CoNi4Cu5 (C2/m, No. 12), (110) surface plane, film thickness 10.1 Å
functional: HSE06
remark: doubtful
work function φ: 4.20 eV

V5Pd (C2/m, No. 12), (100) surface plane, film thickness 13.3 Å
functional: HSE06
work function φ: 3.97 eV

Mg4PdAu2 (R-3m), (0001) surface, 7.3 Å film
functional: SOGGA
work function φ: 3.42 eV

Ni3AuInBi (P3m1, No. 156), (11-20) surface plane, film thickness 6.6 Å
functional: AM05
work function φ: 4.22 eV